First-principles data

| crystal | space group | method | energy relative to the composition-weighted average of HgZn3S4 and HgZn3Te4 in their Cm forms [meV/atom] |
|---|---|---|---|
| HgZn3TeS3 | Cm | r²SCAN | 30.23 |